Computed values

DFT-PBEsol gives UCu2Si2 (P4/nmm) a ΔEf of -0.24 eV/atom.